DFT results

Hf2ZnN (space group Cmcm), face: (0 1 0)
functional: r2SCAN
A({010})/A_total from the Wulff construction: 15 %